fcc Cu Σ17(410)[001] STGB with a solute Bi atom, solute on the Cu site 2.2 Å away from the interface plane, boundary area of 0.79 nm² per solute atom; r²SCAN (remark: this method missed its lab check); solute segregation energy, referenced to a substitutional site in bulk Cu (negative values favour segregation): -0.68 eV